Within r2SCAN+D4, titanium(III) oxyfluoride in P4/mmm is found to have an incompressibility of 203 GPa. Within r2SCAN+rVV10, SnZnF4 in P-1 is found to have an incompressibility of 47 GPa. Within r2SCAN+rVV10, Cd3TeSe2 in P3m1 is found to have an incompressibility of 49 GPa. Ga4HgAs4S in R3m was studied in r2SCAN+rVV10, where its incompressibility equals 72 GPa. LiAlSi in F-43m was studied in DFT (r2SCAN), where its incompressibility equals 67 GPa. K2CuAs in Cmcm was studied in r2SCAN+rVV10, where its incompressibility equals 25 GPa. Co2Ge3O8 in Pmn21 was studied in r2SCAN+U, where its incompressibility equals 172 GPa. Pd5Fe2 in C2/c was studied in DFT (r2SCAN), where its incompressibility equals 174 GPa. PbCo2Zr2 in P4/mbm was studied in DFT (r2SCAN), where its incompressibility equals 124 GPa. Within r2SCAN+U, Fe3MnO5 in Cmcm is found to have an incompressibility of 183 GPa. PtK2As in Cmcm was studied in DFT (r2SCAN), where its incompressibility equals 30 GPa. Within DFT (r2SCAN), Zr2Te3 in P-31c is found to have an incompressibility of 54 GPa.